DFT results

rev-vdW-DF2 gives the elementary step CH2C(C)CHC* → CH2CCHC* + C* over Ru(0001) in the presence of 9.8 preadsorbed O* per nm² (1.02 nm² cell) (remark: the barrier may be too high, as the path starts above the reactants' lowest state) a C-C distance in the transition state (breaking bond) of 2.03 Å, a magnitude of the transition state's imaginary frequency (rigid slab) of 382 cm-1, a net Bader charge on the adsorbate in the transition state of -0.78 e and a zero-point correction to the forward barrier of -0.09 eV. rev-vdW-DF2 predicts that the dissociation step *CCHC(O)CHC → *CCHCO + *CHC on the (211) facet of Rh has a C-C distance in the transition state (breaking bond) of 1.89 Å, a magnitude of the transition state's imaginary frequency (rigid slab) of 454 cm-1, a net Bader charge on the adsorbate in the transition state of -0.92 e and a zero-point correction to the forward barrier of -0.08 eV.